First-principles data

| formula | symmetry | case | theory | min. optical phonon freq. at Γ (imag. as negative) [cm-1] |
|---|---|---|---|---|
| B1 ScN | - | uniaxial ε_[001] = +1.5%, ε⊥ = 0 | PET-MAD-S 1.6 (machine-learned potential) | 318.7 |
| RbAgCl2 | No. 164 | - | PW91 | 48.76 |
| CoPt3GeSi3 | No. 6 | - | PET-OMat-S (machine-learned potential) | 58.01 |
| C | - | sheet, +1% uniaxial strain in its plane, at right angles to a shortest lattice vector | LCBOP (force field) | 823.2 |
| half-Heusler ScNiSb | - | - | PET-OMat-S (machine-learned potential) | 195.8 |
| In3SbP2 | No. 119 | - | LDA+SOC | 42.84 |
| LaAl2Ge2 | P-3m1 | - | PBE | 93.82 |
| Al4PAs2Sb | Pm | -0.75% biaxial strain in the (010) plane | PBEsol | 48.41 |
| InTe | - | sheet | PET-MAD-S 1.6 (machine-learned potential) | 28.07 |
| SnGe2S3 | P4/mmm | - | MACE-MPA-0 (machine-learned potential) | -121.7 |
| anatase TiO2 | - | under uniaxial strain of -2% in the [110] direction | PET-OMat-S+D3(BJ) (machine-learned potential) | 118.1 |
| PbSi3C2Ge2 | No. 156 | - | PET-OMat-S (machine-learned potential) | 56.32 |
| SrCd2As2 | No. 164 | - | PBEsol | 61.63 |
| WMoSe2Te2 | No. 156 | (0001) in-plane biaxial strain of +0.75% | PBE+D3(BJ) | 29.13 |
| tetragonal BaTiO3 | No. 99 | - | PBEsol | -118.4 |
| FeGa2 | No. 123 | - | PBE | 86.79 |
| ScInGaN3 | I4mm | - | SevenNet-l3i5 (machine-learned potential) | -146.4 |
| ScAlO3 | No. 74 | - | rigid-ion Morse (force field) | 115.7 |
| GaAl6NAs6 | No. 44 | - | GFN1-xTB (tight binding) | 36.81 |
| Ga4Sb3Bi | No. 115 | - | SevenNet-l3i5 (machine-learned potential) | 38.19 |
| ScNbSi2 | No. 31 | +2.4% biaxial (010) strain at constant perpendicular cell length | PET-MAD-S 1.6 (machine-learned potential) | 129.7 |
| MgZnO2 | No. 26 | under uniaxial strain of +1% in the [100] direction | PET-OMat-S+D3(BJ) (machine-learned potential) | 98.55 |
| AgCu2Sn | No. 216 | - | PET-OMat-S (machine-learned potential) | 91.67 |
| TaSe2 | - | nanosheet | PBE | 131.9 |